InGaZnO4 in the amorphous phase, O atom (bonded to 1 In, 1 Ga and 1 Zn; 3.80 Å from the defect) at an O vacancy (charge +2; the missing O was bonded to 1 In, 2 Ga and 1 Zn; nearest metals Ga at 2.3 Å, In at 2.4 Å, Ga at 2.5 Å, Ga at 2.8 Å and Zn at 2.9 Å)
functional: r2SCAN
remark: such values missed their lab check; a learned potential made the glass; the sign means little, as η is near 1
C_Q(¹⁷O): 4.46 MHz
η_Q: 0.97